DFT results

hybrid DFT (HSE06) predicts that the (0 1 0) surface plane of CaMn2Bi2 [P2_1/m] (4.0 Å thin film) (remark: not the ground state) has a magnetic moment of 1.99 μB/atom. hybrid DFT (HSE06) predicts that a neutral La-site vacancy in LaPd2O4 [I4_1/a] (28 atoms per supercell, pure elements as reference) (remark: doubtful: it includes the strain energy of another functional's geometry) has a formation enthalpy of 14.11 eV. MACE-MPA-0 (machine-learned potential) predicts that Ni5Ge [Cmme] has an E_f of -0.16 eV atom⁻¹. DFT (r2SCAN) predicts that Co3NiIn12 [Amm2] has a cell volume per atom of 20.7 Å^3/atom. PBEsol+DMFT gives W4Mo [I4/m] a largest local d moment surviving at long times in the paramagnet of 0.069 μB, a highest instantaneous on-site magnetic moment of the d electrons of 1.714 μB and an effective mass enhancement of 1.020. DFT (r2SCAN) gives the (10-10) surface plane of Mg6La2Ge3 [P-62m] (21.3 Å thin film) an electronic density of states near the Fermi level (within about 0.2 eV) of 0.278 states/eV per atom. r2SCAN-L predicts that Sc3Ir6Al2Ga19 [P1] (pair in the far arrangement) has an electronic density of states near the Fermi level (within about 0.4 eV) of 0.421 states/eV per atom. HSEsol gives a neutral C-site vacancy in ScCo2NiC [P4/mmm] (cell size N_atoms = 30) an electronic density of states near the Fermi level (within about 0.4 eV) of 0.288 states/eV per atom. hybrid DFT (HSE06) gives As substituting for S in MgHgS2 [I-42d] (1 in 16) a computed gap between the highest occupied and lowest unoccupied levels of 0.000 eV. DFT (PBEsol) predicts that Mo4Ru6CoNi [Cm] has a cell volume per atom of 13.5 Å^3/atom. DFT (PBEsol) gives Ni2Al3 [I4/mmm] a cell volume per atom of 12.5 Å^3/atom. rVV10 predicts that an isolated sheet of Sn5S8Se2 [C2/m] (thickness 1 layer) has a hole effective mass (harmonic mean over directions) of 0.426 m₀. DFT (PBEsol) gives a neutral Zr-site vacancy in Zr2PtPdGa2 [P-6m2] (36 atoms per supercell, pure elements as reference) (remark: doubtful) a formation enthalpy of 2.50 eV. r2SCAN+rVV10 gives Pt on the Ru site in Ba2LaRuO6 [R-3] (on 1 of 4 sublattice sites) (remark: not the ground state) a substitution energy E_sub of 2.33 eV. WC predicts that Cu on the Pd site in BaPdAg2In4 [R-3m] (on 1 of 4 sublattice sites) (remark: doubtful: it includes the strain energy of another functional's geometry) has a substitution energy E_sub of 1.33 eV. hybrid DFT (HSE06) gives Fe on the Mg site (site 2 of 3) in wadsleyite (Mg2SiO4) (on 1 of 16 sublattice sites) a computed maximum bandgap in the neighbourhood of the Fermi energy of 4.170 eV, a computed gap between the highest occupied and lowest unoccupied levels of 4.170 eV, a cell spin magnetic moment of 4 μB and a largest atomic spin magnetic moment of 3.544 μB. As measured, undoped Mg2SiO4 (forsterite, olivine, Pnma) has a band gap of 8.8 eV (approximate).